Computed values

Within harmonic transition-state theory on rev-vdW-DF2, the reaction SiO* → O* + Si* on Mo/Si-terminated tetragonal MoSi2(110) (remark: this method missed its lab check on barriers) is found to have a log₁₀ of the forward rate constant k_f (s⁻¹) at 200 °C of 9.8, a log₁₀ of the forward rate constant k_f (s⁻¹) at 300 °C of 10.4, a log₁₀ of the forward rate constant k_f (s⁻¹) at 400 °C of 10.7, a log10(k_rev/s⁻¹) at 300 °C, per site at unit coverages of 6.1 and a log10 of the reactive sticking coefficient at 300 °C of 0.0.
Cl–H bond cleavage in adsorbed HCl, leaving Cl* and H*, on RhAl(110) with mixed Al/Rh termination was studied in harmonic transition-state theory on optB88-vdW//rev-vdW-DF2 (remark: the same calculation in rev-vdW-DF2 missed its lab check on barriers), where its log₁₀ of the forward rate constant k_f (s⁻¹) at 200 °C equals 11.5, its log₁₀ of the forward rate constant k_f (s⁻¹) at 300 °C equals 11.6, its log₁₀ of the forward rate constant k_f (s⁻¹) at 400 °C equals 11.7, its log10(k_rev/s⁻¹) at 300 °C, per site at unit coverages equals 0.4 and its log10 of the reactive sticking coefficient at 300 °C equals -0.2.
Within harmonic transition-state theory on RPBE//rev-vdW-DF2, CH2NC(CH3)NC dissociation into CH3CNCH2 and CN on the Ni-terminated (100) surface of δ-Ni2Si (lattice axes b < a < c) is found to have a log₁₀ of the forward rate constant k_f (s⁻¹) at 200 °C of 5.9, a log₁₀ of the forward rate constant k_f (s⁻¹) at 300 °C of 7.2, a log₁₀ of the forward rate constant k_f (s⁻¹) at 400 °C of 8.1 and a log10(k_rev/s⁻¹) at 300 °C, per site at unit coverages of 1.9.
the reaction TaCl5* + Al* → TaCl4* + AlCl* on Al-terminated Al3Ta(110) was studied in harmonic transition-state theory on optB88-vdW//rev-vdW-DF2 (remark: the same calculation in rev-vdW-DF2 missed its lab check on barriers; a lower path, on which other bonds change too, may exist), where its common logarithm of the rate constant of the forward reaction in s⁻¹ per site, at 200 °C and unit coverages equals 4.5, its common logarithm of the rate constant of the forward reaction in s⁻¹ per site, at 300 °C and unit coverages equals 6.0 and its common logarithm of the rate constant of the forward reaction in s⁻¹ per site, at 400 °C and unit coverages equals 7.1.
the loss of one O atom from adsorbed HCOOH to the Ru(10-15) surface, leaving CHOH* and O* was studied in harmonic transition-state theory on r²SCAN+rVV10//rev-vdW-DF2 (remark: the same calculation in rev-vdW-DF2 missed its lab check on barriers), where its log₁₀ of the forward rate constant k_f (s⁻¹) at 200 °C equals 3.8, its log₁₀ of the forward rate constant k_f (s⁻¹) at 300 °C equals 5.3, its log₁₀ of the forward rate constant k_f (s⁻¹) at 400 °C equals 6.4, its log10(k_rev/s⁻¹) at 300 °C, per site at unit coverages equals -0.4 and its log10 of the reactive sticking coefficient at 300 °C equals 0.0.
the reaction CH3CHCH* → CH3CCH* + H* on Ir(111) was studied in harmonic transition-state theory on r²SCAN+rVV10//rev-vdW-DF2 (remark: the same calculation in rev-vdW-DF2 missed its lab check on barriers), where its log₁₀ of the forward rate constant k_f (s⁻¹) at 200 °C equals 11.9, its log₁₀ of the forward rate constant k_f (s⁻¹) at 300 °C equals 12.1, its log₁₀ of the forward rate constant k_f (s⁻¹) at 400 °C equals 12.2 and its log10(k_rev/s⁻¹) at 300 °C, per site at unit coverages equals 5.7.
the reaction Rh(cod)(Cp)* + O* → Rh(cyclo[CCHCHCHCH])(cod)* + OH* on Rh(111) (cod: 1,5-cyclooctadiene) was studied in harmonic transition-state theory on r²SCAN+rVV10//rev-vdW-DF2 (remark: the same calculation in rev-vdW-DF2 missed its lab check on barriers; the slab's lower magnetic state isn't used), where its common logarithm of the rate constant of the forward reaction in s⁻¹ per site, at 200 °C and unit coverages equals 1.4, its common logarithm of the rate constant of the forward reaction in s⁻¹ per site, at 300 °C and unit coverages equals 3.5, its common logarithm of the rate constant of the forward reaction in s⁻¹ per site, at 400 °C and unit coverages equals 4.9 and its log10(k_rev/s⁻¹) at 300 °C, per site at unit coverages equals -12.5.
the reaction cyclo[CH2CH2CH2CH2CH2CH2CH2CH]* → cyclo[CH2CH2CH2CH2CH2CH2CHCH]* + H* on Cu(111) was studied in harmonic transition-state theory on optB88-vdW//rev-vdW-DF2 (remark: the same calculation in rev-vdW-DF2 missed its lab check on barriers), where its log₁₀ of the forward rate constant k_f (s⁻¹) at 200 °C equals 7.8, its log₁₀ of the forward rate constant k_f (s⁻¹) at 300 °C equals 8.8, its log₁₀ of the forward rate constant k_f (s⁻¹) at 400 °C equals 9.5 and its log10(k_rev/s⁻¹) at 300 °C, per site at unit coverages equals 5.6.
the reaction of adsorbed C6H6 with adsorbed O to form adsorbed cyclic CCHCHCHCHCH and adsorbed OH on Mo(111) was studied in harmonic transition-state theory on rev-vdW-DF2 (remark: this method missed its lab check on barriers), where its common logarithm of the rate constant of the forward reaction in s⁻¹ per site, at 200 °C and unit coverages equals 0.8, its common logarithm of the rate constant of the forward reaction in s⁻¹ per site, at 300 °C and unit coverages equals 2.9, its common logarithm of the rate constant of the forward reaction in s⁻¹ per site, at 400 °C and unit coverages equals 4.4 and its log10(k_rev/s⁻¹) at 300 °C, per site at unit coverages equals 8.4.
the reaction Ti(N(CH3)2)3(Cp)* → Ti(cyclo[CCHCHCHCH])(N(CH3)2)3* + H* on Al-terminated γ-TiAl(110) was studied in harmonic transition-state theory on RPBE//rev-vdW-DF2 (remark: may include the slab's own magnetism; the reactant is unbound in this method, so this means little), where its log₁₀ of the forward rate constant k_f (s⁻¹) at 200 °C equals -4.0, its log₁₀ of the forward rate constant k_f (s⁻¹) at 300 °C equals -1.2 and its log₁₀ of the forward rate constant k_f (s⁻¹) at 400 °C equals 0.9.
cyclo[CH(O)CHCHCHCH](ads) + O(ads) → cyclo[CCHCH(O)CHCH](ads) + OH(ads) on W(110) was studied in harmonic transition-state theory on optB88-vdW//rev-vdW-DF2 (remark: the same calculation in rev-vdW-DF2 missed its lab check on barriers), where its common logarithm of the rate constant of the forward reaction in s⁻¹ per site, at 200 °C and unit coverages equals -3.6, its common logarithm of the rate constant of the forward reaction in s⁻¹ per site, at 300 °C and unit coverages equals -0.7, its common logarithm of the rate constant of the forward reaction in s⁻¹ per site, at 400 °C and unit coverages equals 1.4 and its log10(k_rev/s⁻¹) at 300 °C, per site at unit coverages equals 8.7.
the reaction Ru(acac)2(CO)2* → Ru(CH3C(O)CC(CH3)O)(acac)(CO)2* + H* on Al-terminated RuAl(100) precovered with 1.9 acac per nm² (1.61 nm² cell, acac: acetylacetonate) was studied in harmonic transition-state theory on optB88-vdW//rev-vdW-DF2 (remark: the same calculation in rev-vdW-DF2 missed its lab check on clean surfaces' barriers; the barrier may be too high, as the path starts above the reactants' lowest state; may be too fast, as any rise to the separated fragments isn't counted), where its log₁₀ of the forward rate constant k_f (s⁻¹) at 200 °C equals 2.5, its log₁₀ of the forward rate constant k_f (s⁻¹) at 300 °C equals 4.1 and its log₁₀ of the forward rate constant k_f (s⁻¹) at 400 °C equals 5.3.
Within harmonic transition-state theory on rev-vdW-DF2, the reaction TiCpCl* → TiCl* + (Cp)* on Al-terminated Al3Ti(110) (remark: this method missed its lab check on barriers; only an estimate, as no saddle converged) is found to have a log₁₀ of the forward rate constant k_f (s⁻¹) at 200 °C of -3.9, a log₁₀ of the forward rate constant k_f (s⁻¹) at 300 °C of -0.9, a log₁₀ of the forward rate constant k_f (s⁻¹) at 400 °C of 1.2 and a log10(k_rev/s⁻¹) at 300 °C, per site at unit coverages of 8.5.
the decomposition of surface-bound CH2CN to surface-bound CH2 and CN on silicon-terminated NiSi2(111) was studied in harmonic transition-state theory on rev-vdW-DF2 (remark: this method missed its lab check on barriers), where its log₁₀ of the forward rate constant k_f (s⁻¹) at 200 °C equals -4.5, its log₁₀ of the forward rate constant k_f (s⁻¹) at 300 °C equals -1.5, its log₁₀ of the forward rate constant k_f (s⁻¹) at 400 °C equals 0.6 and its log10(k_rev/s⁻¹) at 300 °C, per site at unit coverages equals 3.0.
Within harmonic transition-state theory on optB88-vdW//rev-vdW-DF2, the elementary step CHCHCH* → C2H2* + CH* on IrAl(110) with mixed Al/Ir termination (remark: the same calculation in rev-vdW-DF2 missed its lab check on barriers; a much lower path may exist) is found to have a log₁₀ of the forward rate constant k_f (s⁻¹) at 200 °C of -2.3, a log₁₀ of the forward rate constant k_f (s⁻¹) at 300 °C of 0.4, a log₁₀ of the forward rate constant k_f (s⁻¹) at 400 °C of 2.2 and a log10(k_rev/s⁻¹) at 300 °C, per site at unit coverages of 2.7.
Within harmonic transition-state theory on r²SCAN+rVV10//rev-vdW-DF2, the reaction CuCl* + H* → Cu* + HCl* on Al-terminated θ-CuAl2(001) (remark: the same calculation in rev-vdW-DF2 missed its lab check on barriers; a lower minimum lies just before the saddle) is found to have a common logarithm of the rate constant of the forward reaction in s⁻¹ per site, at 200 °C and unit coverages of -4.4, a common logarithm of the rate constant of the forward reaction in s⁻¹ per site, at 300 °C and unit coverages of -1.2 and a common logarithm of the rate constant of the forward reaction in s⁻¹ per site, at 400 °C and unit coverages of 1.0.